Computed values

According to r²SCAN + Landauer transport, Si at the Σ5 (210)[001] symmetric tilt grain boundary in fcc Ir (sitting substitutionally on Ir positions, solute excess counted as 1.21 solute atoms per nm²) (remark: this method missed its lab check on pure metals' clean boundaries; may not be converged) has an excess specific resistance relative to the clean boundary of 0.112 fΩ m², a RA of 0.568 fΩ m², a mean electron reflectance of 53.8 % and a Landauer–Büttiker conductance per unit area of 0.9476 ×10¹⁵ S/m².
At the r²SCAN with HSE06 band edges level, Na on the Si site in 3C-SiC (space group F-43m, no. 216) (under the most favourable growth conditions for the dopant, Δμ_Na = 0 eV and Δμ_Si = -0.59 eV relative to the elemental phases) (remark: not converged with the cell's size; the defect may not keep this charge in a larger cell; not checked against measurements) shows a ΔEf(q = +2) with the Fermi energy at the VBM of 6.81 eV.
According to r²SCAN+rVV10//rev-vdW-DF2, the loss of one H atom from adsorbed HCO to the Ru(0001) surface, leaving CO* and H* (remark: the same calculation in rev-vdW-DF2 missed its lab check; no saddle, as the path falls straight to the products; the top lies below the separated reactants or products) has an E_max(proposed path) − E(adsorbed reactant) of -0.02 eV.
At the transition-state theory on optB88-vdW//r²SCAN+rVV10 level, the reaction O-H* + Ru(chd)(CO)3 → O-Ru(CO)3(chd·H)* (Ru(chd)(CO)3 = tricarbonyl(1,3-cyclohexadiene)ruthenium) on amorphous Al2O3 with 7.2 OH per nm² (1.11 nm² cell, gas at 10 Pa) (remark: r2SCAN+rVV10 missed its lab check on sticking probabilities; a lower path may exist; one patch of a glass that a learned potential made; the product can fall back, so it assumes a further step that takes 1 s; the slab has a lower form; with estimated vibrations) shows a base-10 logarithm of the per-site net rate in s⁻¹ at 150 °C, assuming no competing reactions of -14.1, a base-10 logarithm of the per-site net rate in s⁻¹ at 250 °C, assuming no competing reactions of -14.1, a base-10 logarithm of the per-site net rate in s⁻¹ at 350 °C, assuming no competing reactions of -14.1 and a base-10 logarithm of the per-site net rate in s⁻¹ at 450 °C, assuming no competing reactions of -14.1.
At the HSE06 (partly with r²SCAN force constants) + T-matrix and Boltzmann transport level, H on N's site in BN (space group F-43m) (charge +2, no free-carrier scattering, 1e20 defects/cm³) (remark: the same calculation in r2SCAN missed its lab check on dopants that give free carriers; the defect's scattering is probably a little low; from a small supercell, whose images affect the defect strongly; rough, as a distortion around the defect is nearly unstable) shows a mean phonon-defect scattering rate at 3 THz (force-constant perturbation only) of 0.65 ns⁻¹, a mean phonon-defect scattering rate at 4 THz (force-constant perturbation only) of 3.1 ns⁻¹, a mean phonon-defect scattering rate at 6 THz (force-constant perturbation only) of 450 ns⁻¹, a mean phonon-defect scattering rate at 8 THz (force-constant perturbation only) of 19 ns⁻¹, a mean phonon-defect scattering rate at 12 THz (force-constant perturbation only) of 85 ns⁻¹ and a mean phonon-defect scattering rate at 16 THz (force-constant perturbation only) of 140 ns⁻¹.
At the PBE0-D3(BJ)/SMD//B3LYP-D4 level, Si–H bond scission by F⁻(aq) in the silicon model cluster Si(SiH3)F2–H (plus 3 explicit H2O, etchant conc. 1 M, proceeding associatively on a path other than the lowest found) (remark: this method missed its lab check) shows a ΔG‡(25 °C, largest rise from reactants or any earlier minimum) of 95.8 kJ mol⁻¹.
At the DFT-HSE06 level, an O vacancy with added 2 F near the interface of amorphous HfO2 on amorphous In3GaZn2O8 (0.1 Å into the amorphous HfO2 from interface 1) (remark: one site in one model; this method missed its lab check) shows an isotropic part of the 17O hyperfine tensor at the atom with the largest spin, charge state +1 of -49.1 MHz.
At the ωB97M-V/SMD//B3LYP-D4 level, the aqueous cleavage of the Si-N bond of Si(NH2)3-NHSiH3 (a cluster model of silicon nitride) by water (helped by acetic acid) (3 extra explicit H2O, [etchant] = 1 M, associative pathway) (remark: this method missed its lab check) shows an electronic energy of the adduct (third intermediate) referenced to the infinitely separated reactants of -107.5 kJ mol⁻¹, an electronic energy of the fourth transition structure (breaking of the Si–N bond) measured from the reactants at infinite separation of -68.2 kJ mol⁻¹ and a ΔE_elec of the product complex vs. separated reactants of -176.9 kJ mol⁻¹.
According to transition-state theory on rev-vdW-DF2//r²SCAN+rVV10 (no better than guessing on published processes), the initial uptake of tetrakis(dimethylamido)hafnium after the inhibitor acetylacetone (enol) (100 Pa; a layer with a one-molecule gap in each cell wherever it stays) on adsorbate-free W(110) paired with AlN(0001) bearing one NH2 or NH3 on each surface Al atom in a 3:1 ratio (P_prec = 10 Pa) (remark: this method missed its lab check on sticking probabilities; first steps on ideal surfaces, not a film's selectivity; this approach missed its lab check on selectivity; uptake on W(110) is rough) has a log10 of the ratio of the uptake rate on W(110) to that on AlN at 150 °C of 5.8, a log10 of the ratio of the uptake rate on W(110) to that on AlN at 250 °C of 4.2 and a log10 of the ratio of the uptake rate on W(110) to that on AlN at 350 °C of 3.1.
At the ωB97M-V//r²SCAN+rVV10 level, GaN(0001) with OH on three of every four top Ga atoms and H2O on the fourth, with adsorbed HBr (coverage 0.95 per nm², reacted: split into Br (unbound) and H (on O), 1 Br-H bond opened) (remark: not checked against measurements; the slab has an unscreened polarization field; the surface is metastable, as it has a lower form; other products may be lower) shows a ΔE_ads, reactive, from the gas phase (exothermic < 0) of -0.89 eV.
At the transition-state theory on HSE06-D3(BJ)//r²SCAN+rVV10 level, the reaction SiMe3(OMe) → SiMe3* + OMe* (with further changes of bonds; SiMe3(OMe) = methoxytrimethylsilane) on amorphous HfO2 surface with an OH density of 6.7 nm⁻² (supercell area 1.19 nm², p_gas = 10 Pa) (remark: r2SCAN+rVV10 missed its lab check on sticking probabilities; a lower path may exist; one patch of a glass that a learned potential made; other bonds change too; the product can fall back, so it assumes a further step that takes 1 s; with estimated vibrations) shows a base-10 logarithm of the per-site net rate in s⁻¹ at 150 °C, assuming no competing reactions of -5.7, a base-10 logarithm of the per-site net rate in s⁻¹ at 250 °C, assuming no competing reactions of -4.6, a base-10 logarithm of the per-site net rate in s⁻¹ at 350 °C, assuming no competing reactions of -4.9 and a base-10 logarithm of the per-site net rate in s⁻¹ at 450 °C, assuming no competing reactions of -6.3.
At the ωB97M-V/SMD//B3LYP-D4 with 12 explicit outer waters and a learned potential's vibrations level, the aqueous conversion of [Ag(C3H4N2)(H2O)2]⁺ (trigonal planar, singlet, ligand bound by 1 ring N, protonated at ring N) to [Ag(C3H4N2)(H2O)2]⁺ (T-shaped, singlet, ligand bound by 1 ring N, protonated at ring N) (ligand, in any protonation state: pyrazole) (remark: not checked against measurements; unsure by about 10 kJ/mol) shows a standard free energy change ΔG° at 25 °C of 17.0 kJ mol⁻¹.
At the rev-vdW-DF2 level, SiI2OH on Si-terminated Mo3Si(110) shows a shortest Si–Mo bond length between adsorbate and surface of 2.46 Å, a shortest I–Mo bond length between adsorbate and surface of 2.97 Å, an internal O-H bond length of the adsorbate of 0.97 Å, an internal O-Si bond length of the adsorbate of 1.65 Å and an internal Si-I bond length of the adsorbate of 2.72 Å.
At the DFT-r2SCAN level, O on the As site in CuAu-type InGaAs2 (In and Ga in alternate (001) planes (the real alloy is mostly random), charge +1, Cs symmetry, local vibrational mode: the highest of 2, mainly a stretch of Ga-O) shows a kinetic energy distribution (KED) fraction for the O atom in the defect of 0.91, a kinetic energy distribution (KED) fraction for one gallium atom 1.94 Å from the defect's oxygen of 0.08 and a vibration angle of the defect's O atom with respect to the c-axis of 40 deg.
At the PBE0-D3(BJ)//ωB97X-D3(BJ) level, the gas-phase abstraction CuCl + H → Cu + HCl (remark: the same calculation in ωB97M-V missed its lab check on activation energies) shows a Δ‡H at 298 K (doublet PES, referenced to separated reactants) of -48.2 kJ mol⁻¹.
At the transition-state theory on r²SCAN+rVV10 level, the reaction Ga(CH3)2* → GaCH3* + CH3* (decomposition of an adsorbed fragment; the group's CH3 moves to a surface Ga atom that is bonded to its site, and its Ga atom bonds to a surface As atom that is two bonds from its site) at two bonded surface atoms (Ga-CH3 and As-Ga(CH3)2) on otherwise uncovered (110) surface of GaAs (surface cell area 1.35 nm²) (remark: this method missed its lab check on barriers; a lower path may exist) shows a log k (base 10, s⁻¹), 400 °C of 7.8, a log k (base 10, s⁻¹), 550 °C of 8.7 and a log k (base 10, s⁻¹), 700 °C of 9.4.
At the DFT-HSE06 level, a Si dangling bond (three O back bonds) near the SiO2/Si(001) interface (model 2) (2.6 Å into the amorphous SiO2 from interface 1, total charge 0, reaction: Si-H → bare Si + H on a nearby anion) (remark: one path at one site in one model; the products have a lower arrangement; this method missed its lab check) shows a barrier height for the reverse reaction of 0.90 eV and a ΔE = E_final − E_initial of 2.73 eV.
According to LAK on r²SCAN geometries, a Ga atom (bonded to 5 O at 1.82 to 2.21 Å) in a-In–Ga–Zn–O with cation ratio In:Ga:Zn = 1:3:2 (pristine structure from quench run 4) (remark: such values missed their lab check; a learned potential made the glass) has a ⁷¹Ga quadrupole coupling C_Q (eQV_zz/h) of 26.4 MHz.
According to DFT-r2SCAN, one added water molecule (whole or as two hydroxyls) in amorphous In-Ga-Zn oxide (In:Ga:Zn = 10:1:1) (at a site beside a void where it rests at charge 0 as two hydroxyls, with O bonded to Zn at 2.11 Å, In at 2.16 Å, In at 2.26 Å, and O bonded to Zn at 2.10 Å, In at 2.14 Å, In at 2.39 Å, Fermi level at the conduction band minimum, against water vapour) (remark: a learned potential made the glass; not checked against measurements, and a related check on crystals missed; without dispersion; one site in one model) has a formation energy in charge state 0 of -1.32 eV.
At the r²SCAN with HSE06 band edges level, Cr at an interstitial site in cubic BAs (space group F-43m, no. 216) (growth conditions chosen to minimise the dopant's formation energy, Cr chemical potential -0.83 eV referenced to the element) (remark: a lower state may be missing; the defect may not keep this charge in a larger cell; an unsure finite-size correction; not checked against measurements) shows a ΔEf(q = +3) with the Fermi energy at the VBM of 4.83 eV.
At the LAK ΔSCF on r²SCAN geometries level, an O atom (of a hydroxyl; neighbours Zn at 1.91 Å (which has 4 O), Ga at 2.13 Å (5 O), In at 2.31 Å (6 O); H at 0.979 Å; 0.98 Å from the defect) at interstitial H (charge +1; as a hydroxyl; nearest metals Zn at 2.2 Å, In at 2.5 Å, In at 2.6 Å, Ga at 2.6 Å and In at 2.7 Å) in amorphous-phase InGaZnO4 (remark: a learned potential made the glass; without the cell's charged background, about 0.2 eV higher per unit of positive charge) shows a core-electron binding energy shift ΔCEBE of O 1s from the O mean in the defect-free film of 2.10 eV.
At the LC-ωPBE-D3(BJ)/SMD//B3LYP-D4 level, the aqueous cleavage of the Si-O bond of Si(OSiH3)2F-OSiH3 (a cluster model of SiO2) by two HF (3 further explicit waters, etchant at 1 mol/L, its parts already together, associative path) (remark: this method missed its lab check; the change with temperature is unreliable) shows a common logarithm of the transition-state theory (TST) rate per bond per second with 1 molar pre-associated etchant at 80 °C of 1.7.
According to PBEsol on r²SCAN geometries, Au diffusing by the vacancy mechanism in Ti5Si3 (space group P63/mcm, no. 193) (Ti-substitutional, in a pair with V_Ti, rich limits at Δμi = 0 or zero vacancy formation energy, whichever is reached first, without other compounds) (remark: the same calculation in r2SCAN missed its lab check; diffusion in real samples may be far faster) has a diffusion activation energy at the equilibrium vacancy concentration under Ti-rich conditions of 5.48 eV and a diffusion activation energy at the equilibrium vacancy concentration under Si-rich conditions of 4.13 eV.
According to CCSD(T)//PBE0-D3(BJ), the gas-phase reaction Ga(vinyl)Cl2 → GaHCl2 + C2H2 (remark: not checked against measurements) has a one-step activation enthalpy at 298 K of 252.9 kJ mol⁻¹.
At the r²SCAN+rVV10 level, a surface W atom (bonded to 10 W, and to Ga of the adsorbate; level with the adsorbate-free surface's top heavy atom; one of 3 alike) beside reacted GaMe3 (split into CH3Ga (on W) and 2 × CH3 (on W)) on pristine tungsten (110) substrate (adsorbed at an areal density of 0.88/nm²) (remark: other products may be lower) shows a minimum W–W bond length of 2.68 Å, a longest W–W bond length of 3.27 Å and a length of the W-Ga bond to the adsorbed species of 2.57 Å.
At the r²SCAN+rVV10 level, Zn(C2H5)2 adsorbate on the bare Al(111) surface (coverage 0.91 per nm², reacted: split into ZnC2H5 (on Al) and C2H5 (on Al), 1 Zn-C bond opened) (remark: this method missed its lab check; other products may be lower) shows a ΔE_ads, reactive, from the gas phase (exothermic < 0) of -1.14 eV.
At the ωB97M-V/SMD//B3LYP-D4 level, the fourth transition state in the aqueous cleavage of the Zr-O bond of Zr(OH)3-OZr(OH)3 (a cluster model of ZrO2) by HF2⁻ (3 further explicit waters, etchant at 1 mol/L, a path on which the metal first binds the new group; at this point: 2 H transfers) shows a Zr-O WBO (bond to leaving group) of 0.27, an IAO charge on the central Zr atom of 1.78 e and an IAO charge on the leaving O of -0.77 e.
According to HISS, oxygen vacancy near the a-HfO2/a-InGa3Zn2O8 interface (0.9 Å into the amorphous HfO2 from interface 2, total charge +1, reaction: H in the O vacancy → the vacancy + H on a nearby anion) (remark: one path at one site in one model; not checked against measurements) has a forward barrier height of 1.78 eV.
According to transition-state theory on optB88-vdW//r²SCAN+rVV10, 1-hexene adsorbed on pristine (100) surface of TiN (1.16 nm² surface unit cell) (remark: not checked against measurements; crowded by its periodic images) has an Arrhenius activation energy for molecular desorption (250 °C) of 0.78 eV, a base-10 logarithm of the rate constant for desorption of the intact molecule in s⁻¹ at 150 °C of 8.3, a base-10 logarithm of the rate constant for desorption of the intact molecule in s⁻¹ at 250 °C of 10.1, a base-10 logarithm of the rate constant for desorption of the intact molecule in s⁻¹ at 350 °C of 11.3 and a base-10 logarithm of the rate constant for desorption of the intact molecule in s⁻¹ at 450 °C of 12.1.
According to r²SCAN+rVV10, one Xe atom in densified form of amorphous SiO2 (at one cell's limiting aperture, a ring window of 8 Si and 8 O atoms, centered 1.76 Å from the closest atom of the undeformed glass, nearest contact Xe–O 2.69 Å) (remark: not checked against measurements; the glass is a bond-switching model) has a gas permeation barrier, taken as the maximum insertion energy along the easiest path through the glass with respect to the free gas of 3.15 eV, a diffusion barrier (highest point on the lowest-barrier path through the glass, relative to the lowest-energy site) of 3.17 eV and a change in the permeation barrier due to zero-point motion of 0.02 eV.
According to PBE0-D3(BJ)//ωB97X-D3(BJ), the gas-phase dissociative electron attachment e⁻ + GeH(NMe2) → Ge(NMe2) + H⁻ (remark: not checked against measurements) has a thermodynamic energy threshold E_thr at 0 K of 2.25 eV.
At the LAK on r²SCAN geometries level, an In atom (neighbours O at 2.10, 2.11, 2.16, 2.16 and 2.20 Å; nearest metal In at 3.02 Å; 2.45 Å from the defect) at an O vacancy (charge +1; the missing O was bonded to 3 In and 1 Zn; nearest metals Zn at 2.0 Å, In at 2.1 Å, In at 2.5 Å, In at 3.0 Å and Zn at 3.6 Å) in a-In–Ga–Zn–O with cation ratio In:Ga:Zn = 4:2:3 (remark: not checked against measurements; a learned potential made the glass; it may ionize in a larger cell; the isotropic part lacks core polarization; this form is never the stable one in HSE06) shows an isotropic hyperfine constant A_iso of ¹¹⁵In of 155 MHz, a ¹¹⁵In hyperfine coupling tensor principal component (smallest in magnitude) of 147 MHz, a second-strongest principal hyperfine coupling to the indium-115 nucleus of 147 MHz and a ¹¹⁵In hyperfine coupling tensor principal component (largest in magnitude) of 172 MHz.